1. chalcopyrite ZnSiAs2 (I-42d), (110) surface: r2SCAN meta-GGA surface energy per unit area 0.77 J m-2
2. YBi₃Te₆ (11-20) surface (R3m): r²SCAN+rVV10 surface energy per unit area 0.65 J m-2
3. Ho₂V₂C₃ (001) surface (C2/m): r2SCAN meta-GGA surface energy per unit area 1.63 J m-2
4. Cu₂CdGeTe₂S₂ (230) surface (Pmn2₁): r2SCAN meta-GGA (remark: perhaps lowered by a distortion) surface energy per unit area 0.27 J m-2
5. SrPt₂Cd₄ (100) surface (P4₂/mnm): r²SCAN+rVV10 surface energy per unit area 1.04 J m-2
6. NbWNi₆ (010) surface (Pmm2), no spin: r2SCAN meta-GGA surface energy per unit area 2.83 J m-2
7. Ga3AlSe4 (P63mc), (11-20) surface: r²SCAN+rVV10 surface energy per unit area 0.85 J m-2
8. scheelite SrWO₄ (001) surface: r2SCAN meta-GGA surface energy per unit area 0.54 J m-2
9. CaAl₂O₄ (001) surface (P2₁/m): r2SCAN meta-GGA surface energy per unit area 1.29 J m-2
10. HoAu₃Ga₇ (02-21) surface (R-3c): r²SCAN+rVV10 surface energy per unit area 1.26 J m-2
11. Nb₄Pd₅ (100) surface (I4/mmm): r2SCAN meta-GGA surface energy per unit area 1.87 J m-2
12. Sr5ZrTi4O15 (R-3m), (01-15) surface: r²SCAN+rVV10 surface energy per unit area 1.41 J m-2
13. LiNb2O5 (P1), (001) surface: r2SCAN meta-GGA surface energy per unit area 0.96 J m-2
14. PdSnS (P213), (201) surface: r2SCAN meta-GGA surface energy per unit area 0.94 J m-2
15. Sr₃AlSb₃ (001) surface (Cmce): r²SCAN+rVV10 surface energy per unit area 0.46 J m-2
16. Y₂GaAs (010) surface (Cmcm): r2SCAN meta-GGA surface energy per unit area 0.81 J m-2